DFT results

crystal & space group & system & method & result & experiment \\
\hline
MnVSe3 & P21/m & +0.75% biaxial strain in the (001) plane & r²SCAN+rVV10 & lattice constant a 6.794 Å; lattice constant b 3.516 Å; lattice constant c 9.069 Å; density 5.549 g/cm³; mean distance to the nearest neighbour 2.484 Å; shortest distance from Mn to its first shell of neighbours 2.466 Å & - \\
rock-salt NbC & Fm-3m & - & r2SCAN meta-GGA & lattice constant a 4.482 Å; density 7.741 g/cm³; mean distance to the nearest neighbour 2.241 Å; shortest distance from Nb to another atom 2.241 Å & a = 4.47 Å (face centered cubic), density 7.8 g/cm³ (fcc, pyrolytic deposit) \\
Zr$_3$Ge$_4$ & Cmcm & - & r2SCAN meta-GGA & lattice constant a 3.774 Å; lattice constant b 10.06 Å; lattice constant c 13.86 Å; density 7.120 g/cm³; mean distance to the nearest neighbour 2.704 Å; shortest distance from Ge to its first shell of neighbours 2.628 Å & - \\
chalcopyrite zinc tin diarsenide & - & - & HSE06 hybrid DFT & lattice constant a 5.880 Å; lattice constant c 11.78 Å; density 5.445 g/cm³; mean distance to the nearest neighbour 2.516 Å; shortest distance from As to its first shell of neighbours 2.483 Å; longest distance from As to its first shell of neighbours 2.616 Å & a = 5.851, c = 11.704 Å (chalcopyrite, 298 K), density 5.53 g/cm³ (298 K, pycnometry) \\
Ru$_2$B$_3$ & P6$_3$/mmc & at 15 GPa & r2SCAN meta-GGA & lattice constant a 2.860 Å; lattice constant c 12.65 Å; density 8.691 g/cm³; mean distance to the nearest neighbour 2.024 Å; shortest distance from Ru to its first shell of neighbours 2.157 Å; longest distance from Ru to its first shell of neighbours 2.160 Å & Ru2B3 (hexagonal, P63/mmc) at ambient pressure: a = 2.905, c = 12.812 Å, density 8.32 g/cm³ (theoretical density from lattice) \\
MoRh$_3$Al$_2$ & P4/mmm & uniaxial strain ε = -0.75% along [001] & r2SCAN meta-GGA & lattice constant a 2.874 Å; lattice constant c 9.864 Å; density 9.345 g/cm³; mean distance to the nearest neighbour 2.580 Å; shortest distance from Mo to its first shell of neighbours 2.753 Å; longest distance from Mo to its first shell of neighbours 2.874 Å & - \\
Ga$_4$Al$_3$NAs$_6$ & R3m & - & r2SCAN meta-GGA & lattice constant a 3.917 Å; lattice constant c 66.99 Å; density 4.608 g/cm³; mean distance to the nearest neighbour 2.346 Å & - \\
A-type cerous oxide & - & biaxial ε$_∥$ = -4.5%, (11-20) plane & DFT (PBEsol) & lattice constant a 3.708 Å; lattice constant c 5.666 Å; density 7.739 g/cm³; mean distance to the nearest neighbour 2.310 Å; shortest distance from O to its first shell of neighbours 2.273 Å; longest distance from O to its first shell of neighbours 2.638 Å & unstrained Ce2O3 (D5_2 type, P-3m1): a = 3.89, c = 6.07 Å; unstrained Ce2O3 (La2O3 type, P-3m1): density 6.87 g/cm³ (calculated from X-ray cell) \\